Calculated properties

## hexagonal Hf6CuGa2 in P-62m, No. 189
r²SCAN results
enthalpy of formation: -0.33 eV per atom

## TiOF in Pca21
r2SCAN+U results
enthalpy of formation: -3.37 eV per atom

## Mn3Ti2O8 in C2/m
r²SCAN results
enthalpy of formation: -2.62 eV per atom

## tetragonal CaZrCoSi in P4/nmm, No. 129
r²SCAN results
enthalpy of formation: -0.55 eV per atom

## α-PdBi2 in C2/m
r2SCAN+rVV10 results
enthalpy of formation: -0.21 eV per atom

## cubic ZrCo5 in F-43m, No. 216
PBE results
enthalpy of formation: -0.15 eV per atom

## orthorhombic CoIBr in I212121, No. 24
PBE0 results
enthalpy of formation: -0.81 eV per atom

## orthorhombic vanadium monoxide (VO) in Pbcm, No. 57
r2SCAN+U results
enthalpy of formation: -2.09 eV per atom
observed: VO (Fm-3m): formation enthalpy = -2.17 eV/atom (298 K)

## tetragonal BaPt2Cd4 in P42/mnm, No. 136
PBE results
enthalpy of formation: -0.48 eV per atom

## orthorhombic V2FeSi6 in C222, No. 21
PBE results
enthalpy of formation: -0.41 eV per atom

## monoclinic Lu(OH)2Cl in P21/m, No. 11
r2SCAN+rVV10 results
enthalpy of formation: -2.32 eV per atom

## orthorhombic KNaAg2O4 in Pmmn, No. 59
r²SCAN results
enthalpy of formation: -0.75 eV per atom